Task: estimate the DFT-r2SCAN result for Sr2ScPaO6 [P21/c].
Answer: formation energy from the elements -3.65 eV per atom

Q: What does DFT-r2SCAN give for orthorhombic iridium copper boride Ir₄Cu₂B₃ [Amm2]?
A: The formation energy from the elements is -0.21 eV per atom.

Q: What does DFT-r2SCAN give for monoclinic intermetallic La₃Ga₂ [C2/c]?
A: The formation energy from the elements is -0.58 eV per atom.

Q: What does DFT-r2SCAN give for orthorhombic intermetallic YTiFe₁₀ [Pmmm]?
A: The formation energy from the elements is 0.06 eV per atom.

Task: estimate the DFT-r2SCAN result for rhombohedral intermetallic Pt₂Au₃ [R3̄m].
Answer: formation energy from the elements 0.02 eV per atom

Q: What does DFT-r2SCAN give for orthorhombic potassium cadmium fluoride K₂CdF₄ [Pbam]?
A: The formation energy from the elements is -2.77 eV per atom.

Task: estimate the DFT-r2SCAN result for orthorhombic strontium tantalum oxynitride (SrTaO₂N) [C222₁].
Answer: formation energy from the elements -2.68 eV per atom

Q: What does r2SCAN+rVV10 give for monoclinic NbNaOCl₄ [C2]?
A: The formation energy from the elements is -2.01 eV per atom.